HgAg$_2$GeS$_4$ (space group #121)
functional: PBEsol+D3(BJ)
formation energy: -0.29 eV/atom

HgCu$_2$BrCl$_2$I (space group #1), (001) in-plane biaxial strain of -0.8%
functional: r²SCAN
volume: 27.3 Å³/atom

LaRbSeTe (space group #160)
functional: PET-OMAD-S (machine-learned potential)
remark: without LO-TO splitting
highest zone-center phonon: 139 cm-1

Be4ZnCdSe6 (space group P1)
functional: rSCAN
remark: doubtful: it includes the strain energy of another functional's geometry
formation energy: -0.86 eV/atom

La2Au3Ga (space group Pmm2), on the lattice of Sr2Au3Ga
functional: PET-OMAD-S (machine-learned potential)
lowest optical phonon at the zone centre (negative if imaginary): 39.56 cm⁻¹

CdRh$_5$ (space group #123), +2.4% strain along the [110] axis, no transverse cell relaxation
functional: optB86b-vdW
computed band gap: 0.00 eV

BiIn$_3$ZnTe$_4$ (space group #1)
functional: HSE
remark: without LO-TO splitting
highest zone-center phonon: 178 cm-1

TiSiO4 (space group I-4)
functional: r²SCAN
formation energy: -3.03 eV/atom